At the r2SCAN level, Y3Ni2ZnAl3 [P-62m] shows a density of 5.238 g/cm³, a mean distance to the nearest neighbour of 2.724 Å, a lattice constant a of 7.009 Å, a lattice constant c of 3.952 Å and a mean distance from the Zn site to its 6 nearest neighbours of 2.617 Å.
At the r2SCAN level, Fe₅Pt₃ [I4/mmm, no. 139] (lattice parameters set to Fe₅Co₃ values) shows an elastic constant C44 of 169.3 GPa and a largest spin moment on one atom of 2.958 μB.
According to MACE-MPA-0 (machine-learned potential), Cu₂AgAsSeS₃ [Cm, no. 8] has an energy of formation of -0.16 eV per atom.
According to PBEsol+SOC, UPd₅Al₂ [I4/mmm, no. 139] (+1.5% biaxial strain parallel to (110)) has a density of states within about 0.2 eV of the Fermi level of 1.061 states/eV per atom, a largest spin moment on one atom of 1.636 μB and a largest orbital moment on one atom, in size of 2.913 μB.
At the PBEsol level, Cs₂CaSnO₄ [P1̄, no. 2] (chemically ordered, P1̄) (remark: doubtful) shows a hole mass (harmonic mean over directions) of 1.152 m_e.
At the LDA level, cobalt phosphosulfide [Pmn2₁, no. 31] (remark: doubtful: it includes the strain energy of another functional's geometry) shows an energy relative to the Pca21 structure of 15.12 meV/atom.
In experiments on LaN (Fm-3m), the Debye temperature is 300 K (calorimetric). According to PBEsol, rock-salt LaN [Fm-3m] has a longitudinal speed of sound in a polycrystal of 5.602 km/s, a transverse speed of sound in a polycrystal of 3.126 km/s and an elastic Debye temperature of 394.6 K.
According to PBEsol, SrAu₄As₄ [I4/m, no. 87] has a volume of 22.6 Å³ per atom.
At the r2SCAN+rVV10 level, In2PbCl2Br2 [C2/m] shows a mean electron mass of 0.68 electron masses.
According to r2SCAN, Ru₃Pt [Imm2, no. 44] (lattice parameters set to Ru₃Ni values) has a mean distance to the nearest neighbour of 2.579 Å and a mean distance from the Pt site to its 12 nearest neighbours of 2.633 Å.
According to vdW-DF2, Ge2Si7C [Imm2] has a volume of 19.9 Å³ per atom.
According to r2SCAN, CsHI₂ [I4/mcm, no. 140] (uniaxially strained by -1.5% along [100]) has a hole mass (harmonic mean over directions) of 1.067 m_e, an energy relative to the unstrained cell of 0.319 meV/atom and a uniaxial stress, positive in tension of -0.159 GPa.